Calculated properties

rock-salt SnSe [Fm-3m], +0.75% uniaxial strain along [001]
functional: PBEsol
remark: without LO-TO splitting
top zone-centre optical mode: 38 cm⁻¹

BaBe3O4 [P-62c]
functional: revPBE
remark: without LO-TO splitting
top zone-centre optical mode: 907 cm⁻¹